At the rev-vdW-DF2 level, HfF4* + SiH3* → HfF3* + SiH3F* on Si-terminated HfSi(210), indexed in the b < c < a setting shows a Hf–F distance in the transition state, breaking bond of 2.04 Å, a dTS(F-Si), forming bond of 2.15 Å, a transition-state imaginary-mode wavenumber with immobile slab atoms, sign dropped of 167 cm-1, a net adsorbate charge at the transition state from Bader analysis of -0.93 e and a ZPVE correction to the forward barrier height of -0.01 eV.